Ru(0001) (clean surface), tetrakis(dimethylamido)hafnium adsorbed on a full inhibitor layer of trimethoxy(propyl)silane (bound by Si(nPr)(OMe)3 → SiC6H15O3* + ½ H2; 1.9 per nm²), less one molecule per cell,, 1.57 nm² cell
functional: r2SCAN+rVV10
nearest-neighbor distance from the molecule's N to surface Ru: 2.20 Å
nearest-neighbor distance from the molecule's Hf to surface Ru: 2.94 Å
vertical distance of the precursor's Hf above the undisturbed layer's highest heavy atom: -2.5 Å
Bader charge of the adsorbate: -0.01 e